ordered Mg0.75Zn0.25Cl2 (R-3m) was studied in r2SCAN+rVV10, where its calculated VBM–CBM gap equals 4.96 eV. A random alloy of Zn0.125Mg0.875Al2O4 (Fd-3m) was studied in DFT-HSE06, where its calculated VBM–CBM gap equals 6.94 eV.